## RhIrO4 (space group Cmmm), (010) surface, 12.9 Å film
DFT-PBE results
nearest-neighbor distance averaged over all atoms: 1.970 Å
film thickness t from the outermost nuclear positions: 12.18 Å
minimum interatomic distance: 1.952 Å

## ZnCl$_{2}$(110) (space group I$\bar{4}$2d), 9.7 Å thick
PBE+D3 results
remark: doubtful: it includes the strain energy of another functional's geometry
specific surface energy: 0.3 J m⁻²

## Co$_{3}$Ag$_{3}$Cu$_{3}$In$_{2}$Pd (space group P3m1)
MACE-MPA-0 (machine-learned potential) results
bulk modulus: 92 GPa

## GaAlN$_{2}$ (space group R$\bar{3}$m)
DFT-PBEsol results
calculated E$_{g}$: 2.0 eV

## Mg$_{4}$ZnO$_{5}$(110) (space group C2/m), 8.5 Å thick
DFT-PBEsol results
nearest-neighbor distance averaged over all atoms: 1.972 Å
film thickness t from the outermost nuclear positions: 7.892 Å
minimum interatomic distance: 1.857 Å

## HfWN$_{2}$(11$\bar{2}$0) (space group P$\bar{6}$m2), 7.4 Å thick
SevenNet-l3i5 (machine-learned potential) results
specific surface energy: 1.6 J m⁻²

## Sb$_{4}$Se$_{3}$Te$_{3}$(010) (space group C2/m), 8.3 Å thick
DFT-PBEsol results
specific surface energy: 0.4 J m⁻²

## RuCoNiCu(100) (space group I$\bar{4}$m2), 5.3 Å thick
DFT-PBEsol results
nearest-neighbor distance averaged over all atoms: 2.447 Å
film thickness t from the outermost nuclear positions: 3.636 Å
minimum interatomic distance: 2.406 Å

## SnSb$_{2}$Se$_{2}$Te$_{2}$ (space group R3m), nanosheet, 1-layer-thick film
DFT (LDA) results
ΔH$_{f}$: -0.2 eV/atom

## ZrSnTe (space group P4/nmm), neutral Zr interstitial, 24-atom cell, from the pure elements
DFT-PBE results
formation energy: 3.9 eV

## fcc Cu(111), 10.3 Å thick
DFT-PBEsol results
nearest-neighbor distance averaged over all atoms: 2.519 Å
film thickness t from the outermost nuclear positions: 8.218 Å
minimum interatomic distance: 2.519 Å

## KNaTaNbO6 (space group F-43m)
GW (G₀W₀@PBE) results
calculated E$_{g}$: 3.0 eV

## SiO$_{2}$(110) (space group I$\bar{4}$), 6.3 Å thick
optB88-vdW results
remark: doubtful: it includes the strain energy of another functional's geometry
specific surface energy: 1.7 J m⁻²
experiment: SiO2 (phase not stated): mean surface energy = 0.3 J/m²

## Sb4SeS5 (space group Cm)
PBEsol+D3 results
Sb$_{2}$S$_{3}$–Sb$_{2}$Se$_{3}$ mixing energy (R$\bar{3}$m endmembers as reference): -3.463 meV atom⁻¹

## Cd4SSe3 (space group R3m), Au substituting for Cd (site 3 of 4), 25% Au
DFT-PBE results
calculated ε(lowest unoccupied) − ε(highest occupied): 0.000 eV

## Hf$_{2}$Si$_{2}$PI (space group P4mm)
DFT-PBE results
density of states within about 0.4 eV of the Fermi energy: 0.249 states/eV per atom

## ZrScAgHg$_{5}$ (space group Amm2)
DFT (r2SCAN) results
crystallographic density D$_{x}$: 12.44 g cm⁻³
nearest-neighbor distance averaged over all atoms: 2.979 Å
lattice parameter along the a axis: 4.778 Å
unit cell dimension b: 6.493 Å
cell length c: 10.73 Å
mean separation ⟨d⟩ between mercury and its 12 closest neighbors: 3.097 Å

## CSi$_{3}$(100) (space group Fmm2), 5.1 Å thick
DFT-PBE results
density of states within about 0.2 eV of the Fermi energy: 0.417 states/eV per atom

## NbV$_{3}$ (space group Fm$\bar{3}$m)
DFT-PBE results
bulk modulus: 177 GPa

## Li$_{16}$Nb$_{2}$N$_{8}$O (space group R$\bar{3}$), neutral Li vacancy defect (next to 6 Li, 3 N and 1 O), supercell size: 27 atoms
DFT-PBE results
remark: doubtful
net spin magnetisation per cell: 1 μ_B

## Zr$_{2}$PbSi(100) (space group Pmn2$_{1}$), 4.0 Å thick
DFT-PBE results
nearest-neighbor distance averaged over all atoms: 2.772 Å
film thickness t from the outermost nuclear positions: 3.639 Å
minimum interatomic distance: 2.723 Å

## GeSe$_{2}$ (space group P$\bar{3}$m1), nanosheet, 2 monolayers
DFT-PBE results
WF: 5.6 eV

## Sc3AlIn2N6 (space group Pmm2)
HSEsol results
remark: doubtful: it includes the strain energy of another functional's geometry
ScInN$_{2}$–ScAlN$_{2}$ mixing energy (Pmm2 endmembers as reference): 44.99 meV atom⁻¹

## TiMoSe$_{4}$ (space group P$\bar{6}$m2)
PBE+D3(BJ) results
density of states within about 0.4 eV of the Fermi energy: 0.299 states/eV per atom

## GeSi$_{4}$C (space group Cm)
PET-MAD-S 1.6 (machine-learned potential) results
ΔH$_{f}$: 0.2 eV/atom

## RuCu$_{3}$Al$_{8}$ (space group C222), Zn substituting for Cu (site 2 of 3), substituted fraction x = 1/9
DFT (LDA) results
lattice parameter along the a axis: 4.863 Å
unit cell dimension b: 8.421 Å
cell length c: 8.538 Å
mean distance between the dopant and its 10 nearest neighbours: 2.593 Å
change in cell volume per atom: 0.869 %

## HfZrVN3 (space group P3m1), Ti substituting for Zr, 1 in 4
DFT-PBEsol results
lattice parameter along the a axis: 3.108 Å
cell length c: 7.455 Å
mean distance between the dopant and its 6 nearest neighbours: 2.192 Å

## BaNiS$_{2}$ (space group P4/nmm)
WC results
density of states within about 0.4 eV of the Fermi energy: 0.565 states/eV per atom

## NiAl$_{2}$(001) (space group Immm), 8.0 Å thick
DFT-PBE results
specific surface energy: 1.6 J m⁻²

## orthorhombic PtSi(100) (space group Pnma), 8.4 Å thick
DFT-PBEsol results
WF: 5.0 eV
experiment: PtSi (Pnma): work function = 4.97 eV

## MgHgZnTe3 (space group P3m1), (11-20) surface, 11.2 Å film
hybrid DFT (HSE06) results
calculated E$_{g}$: 2.0 eV

## NaCu$_{4}$SO$_{3}$ (space group P3m1)
WC results
remark: doubtful: it includes the strain energy of another functional's geometry
NaCu$_{4}$S$_{4}$–NaCu$_{4}$O$_{4}$ mixing energy (P$\bar{3}$m1 endmembers as reference): 47.59 meV atom⁻¹